DFT results

Formula & System & Functional & Remark & E$_{m}$ for migration 10 Å away from the lowest-energy site [eV] \\
\hline
an extra Ir atom in amorphous HfAl2O5 & charge 0, mean over cells & PBEsol on r2SCAN geometries & not checked against measurements; a learned potential made the glass; a lower path may be missing; the glass settles at the lowest site, which raises the barrier & 2.38 \\